P21/c monoclinic phase of HfO2 with Y dopants at 6.25% of cation sites and charge-neutralizing O vacancies at 1.56% of sites, epitaxially strained to the (111) plane of the polar phase at +1% biaxial strain, in its own lowest-energy orientation, single Hf30Y2O63 SQS; r2SCAN meta-GGA (remark: not checked against measurements); shortest edge of the pseudocubic cell 4.949 Å; middle edge of the pseudocubic cell 5.106 Å; longest edge of the pseudocubic cell 5.301 Å